Simulation summary

We ran PET-OMat-S (machine-learned potential) on monoclinic Y₄SiSeS₂ in #10 and found that its bulk modulus K is 76 GPa.
We ran PBEsol on tetragonal TiRhNi₂ in #139 and found that its bulk modulus K is 223 GPa.
When orthorhombic LaGaTe₂ in #26 is calculated with PET-OMat-S (machine-learned potential), the bulk modulus K is 46 GPa.
When Sc2Se2Te in Immm is calculated with PBEsol, the bulk modulus K is 45 GPa.
We ran rVV10 on monoclinic Ti₂TeSe₅ in #6 and found that its bulk modulus K is 31 GPa.
When monoclinic Hf₂ZrSe₅Te in #8 is calculated with rVV10, the bulk modulus K is 33 GPa.
We ran PBEsol on triclinic CoRhIn₂O₈ in #2 (remark: doubtful) and found that its bulk modulus K is 147 GPa.
When tetragonal Sc₂Pt₄Cu₂B in #139 is calculated with SevenNet-0 (machine-learned potential) (remark: doubtful: the cell is unstable against strain in DFT), the bulk modulus K is 169 GPa.
When rhombohedral CaSc₂ZrO₆ in #148 is calculated with r²SCAN, the bulk modulus K is 142 GPa.
When Ba2GaSi in Amm2 is calculated with SevenNet-0 (machine-learned potential), the bulk modulus K is 24 GPa.
We ran HSE06 on orthorhombic SrYAl₂Ga₂ in #44 and found that its bulk modulus K is 63 GPa.
We ran PET-MAD-S 1.6 (machine-learned potential) on tetragonal Rb₂LiOCl in #123 and found that its bulk modulus K is 29 GPa.
When Al6N2P3As in P3m1 is calculated with MACE-MPA-0 (machine-learned potential), the bulk modulus K is 101 GPa.
We ran MACE-MPA-0 (machine-learned potential) on tetragonal AuPt₂Zn in #119 and found that its bulk modulus K is 165 GPa.
We ran PBEsol on tetragonal Y₃Ru₂Zn in #123 and found that its bulk modulus K is 95 GPa.
When cubic Ba₂CdSeO₆ in #225 is calculated with LDA, the bulk modulus K is 142 GPa.
When orthorhombic Ga₅N₄As in #44 is calculated with PET-OMat-S (machine-learned potential), the bulk modulus K is 129 GPa.
We ran PET-OMat-S (machine-learned potential) on tetragonal Cu₂ZnCl₄ in #121 and found that its bulk modulus K is 22 GPa.
We ran PBEsol on monoclinic TiSi₃O₈ in #12 and found that its bulk modulus K is 275 GPa.
When tetragonal YTiRuAg in #99 is calculated with PBEsol, the bulk modulus K is 120 GPa.
We ran PET-OMAD-S (machine-learned potential) on orthorhombic Ti₃InN in #47 and found that its bulk modulus K is 124 GPa.
We ran PBEsol on hexagonal V₂W₃C₂N₃ in #187 and found that its bulk modulus K is 373 GPa.
When hexagonal Ni₃In₂Sn in #191 is calculated with HISS, the bulk modulus K is 126 GPa.
When monoclinic WTaGe₂Si₂ in #8 is calculated with SevenNet-0 (machine-learned potential), the bulk modulus K is 169 GPa.